Calculated properties

F-43m InAs(110) on I-42d AgAlTe2(110), fit 2 was studied in r2SCAN+rVV10 with HSE06 band edges (remark: this method missed its lab check), where its valence offset (film less substrate) equals 0.32 eV and its conduction offset (film less substrate) equals -1.36 eV. monolayer MoS2 on Tl(10-10) was studied in r2SCAN+rVV10 with HSE06 band edges (remark: this method failed a lab check: a barrier's change between two contacts, against spectra), where its electron barrier equals 0.249 eV and its hole barrier equals 1.829 eV. Within r2SCAN with HSE06 band edges, Hf2Cu on InP(001) (remark: this method failed its lab check) is found to have an electron barrier of 0.42 eV and a hole barrier of 0.91 eV. Ni$_{2}$Si deposited on AlSb(110) was studied in r2SCAN with HSE06 band edges (remark: this method failed a lab check: a barrier's change between two contacts on one III–V crystal; this method failed a lab check: a barrier's change between two nitrides or other such compounds on Si or Ge), where its electron barrier equals 0.89 eV and its hole barrier equals 0.68 eV. Within r2SCAN+rVV10, GdSb(100) on NaRhO$_{2}$(10$\bar{1}$4) (remark: this method failed a lab check: work of separation) is found to have a work of separation of 1.34 J/m². Within r2SCAN meta-GGA, TiNi3 on AlGaN2(000-1) is found to have an interface energy of 1.74 J/m². Within r2SCAN+rVV10 with HSE06 band edges, a CuAl(001)/PrOI(001) stack (remark: this method failed a lab check: a barrier's change between two metals on one substrate; 4f levels left out) is found to have an electron barrier of 1.26 eV and a hole barrier of 3.06 eV. Within r2SCAN+rVV10, VB(010) on ScPdSb(110) is found to have a shortest distance across of 2.49 Å and an interface dipole of -0.44 eV. Cr3Si on Si(001), with segregated Te was studied in r2SCAN with HSE06 band edges (remark: this method failed its lab check), where its electron barrier equals 0.55 eV and its hole barrier equals 0.57 eV. Within r2SCAN+rVV10, Tl(0001) on TiB(210) (FeB structure) is found to have a work of separation of 1.66 J/m², a work of adhesion (at most twice the metal's surface energy) of 0.94 J/m², a contact angle of 0 degrees and a spacing of 2.23 Å. F-43m GaAs(100) on I4/mmm Ba2HfS4(001) was studied in r2SCAN+rVV10 with HSE06 band edges, where its valence offset (film less substrate) equals 2.06 eV and its conduction offset (film less substrate) equals 1.74 eV. Within HSE06 + SOC, the Zn$_{0.1875}$Cd$_{0.8125}$S$_{0.0625}$Te$_{0.9375}$/MgSeTe (Te content 81.25%) heterojunction (substrate: MgSe$_{0.1875}$Te$_{0.8125}$(001)) is found to have an electron barrier from the first layer into the second of 0.846 eV, a hole barrier from the first layer into the second of 0.765 eV, a calculated first layer's gap of 1.269 eV and a calculated second layer's gap of 2.880 eV. Within r2SCAN+rVV10, I4/mmm HfH2(112) on C2/c LiTa3O8(010) is found to have a shortest distance across of 1.92 Å and an interface dipole of -1.60 eV. Tm deposited on CdZnTe$_{2}$(110) was studied in r2SCAN with HSE06 band edges (remark: this method failed a lab check: a barrier's change between two contacts on one III–V crystal; this method failed a lab check: a barrier's change between two nitrides or other such compounds on Si or Ge; 4f levels left out), where its electron barrier equals -0.13 eV and its hole barrier equals 1.60 eV. Within r2SCAN+rVV10, P63/mmc Hf(10-11) on F-43m ZnTe(110) is found to have a shortest distance across of 2.71 Å and an interface dipole of 0.05 eV. Within r2SCAN with HSE06 band edges, ZrW$_{2}$ deposited on c-BN(001) (remark: this method failed its lab check) is found to have an electron barrier of 3.33 eV and a hole barrier of 2.45 eV. Bi on CdS(10-10) was studied in r2SCAN meta-GGA, where its interface energy equals 0.49 J/m². the GaAsSb (Sb content 81.25%)/InAlAs (In content 56.25%) heterojunction (substrate: InP(001)) was studied in HSE06 + SOC, where its electron barrier from the first layer into the second equals -0.268 eV, its hole barrier from the first layer into the second equals 0.932 eV, its calculated first layer's gap equals 0.630 eV and its calculated second layer's gap equals 1.293 eV. Within r2SCAN with hybrid band edges, the GaN/a-Sr$_{0.8}$Y$_{0.2}$O$_{1.1}$ interface (remark: a learned potential made the glass; this method failed a lab check: barrier for electrons) is found to have an electron barrier of 1.121 eV. Within HSE06 hybrid DFT, antimony replacing silicon at the interface between NiSi(001) and Si(001) (1.12×10¹⁴ per cm²) (remark: a lone dopant may differ; an idealized interface; the same calculation in r2SCAN failed its lab check) is found to have an electron barrier of 0.68 eV and a hole barrier of 0.47 eV. Within r2SCAN with HSE06 band edges, crystalline HfZr on amorphous ZrO2 with 7 O/nm² between them (remark: a learned potential made the glass; doubtful) is found to have a hole barrier of 4.299 eV. ZnCN$_{2}$(110) on SrTiO$_{3}$(110) was studied in r2SCAN+rVV10, where its work of separation equals 0.89 J/m², its shortest distance across equals 1.97 Å and its interface dipole equals 1.38 eV. Within r2SCAN+rVV10 with HSE06 band edges, the BiCuS$_{2}$(001)/AlSb(100) interface is found to have a valence offset (film less substrate) of -0.79 eV and a conduction offset (film less substrate) of -1.14 eV. the La$_{2}$O$_{2}$S(01$\bar{1}$1)/La$_{2}$O$_{2}$Se(01$\bar{1}$1) interface was studied in r2SCAN+rVV10 with HSE06 band edges, where its valence offset (film less substrate) equals -0.80 eV and its conduction offset (film less substrate) equals 0.02 eV. ZnSnAs$_{2}$(100) on BaTe$_{3}$(001) was studied in r2SCAN+rVV10, where its work of separation equals 0.85 J/m², its shortest distance across equals 2.61 Å and its interface dipole equals -0.59 eV. Within a dielectric-dependent hybrid + SOC, the BaHf$_{0.5}$Sn$_{0.5}$O$_{3}$/LaScO$_{3}$ heterojunction (substrate: BaHf$_{0.5}$Sn$_{0.5}$O$_{3}$(001)) (remark: this method failed a lab check: barrier for electrons) is found to have an electron barrier from the first layer into the second of 0.034 eV. Within r2SCAN+rVV10, tetragonal PbTiO$_{3}$(100) on Bi$_{2}$O$_{2}$Se(101) is found to have a work of separation of 0.99 J/m², a shortest distance across of 1.89 Å and an interface dipole of 0.88 eV. tetragonal MoO$_{2}$(101) on WC(11$\bar{2}$0) was studied in r2SCAN+rVV10, where its work of separation equals 3.87 J/m² and its shortest distance across equals 1.94 Å. P-3c1 Mg4Nb2O9(0001) on P63mc AlN(10-10) was studied in r2SCAN+rVV10 with HSE06 band edges, where its valence offset (film less substrate) equals -1.97 eV and its conduction offset (film less substrate) equals -2.37 eV. Within r2SCAN+rVV10, a film of Pt(111) on SnO$_{2}$(110) (rutile type) is found to have a spacing of 1.82 Å. Ga(001) on SnO(001) was studied in r2SCAN+rVV10, where its shortest distance across equals 2.84 Å and its interface dipole equals 0.35 eV. crystalline NbRu/a-Al$_{2}$O$_{3}$, with 2 O/nm² at the interface was studied in r2SCAN with HSE06 band edges (remark: a learned potential made the glass; doubtful), where its hole barrier equals 4.034 eV.